DFT-LDA run on CaAs₂ (space group Pnma, no. 62), Si atom occupying an As lattice site (Si_As) (7-fold site), 1 in 16 (remark: doubtful) finished: net spin moment of the cell = 0.186 μB, largest spin moment on one atom = 0.016 μB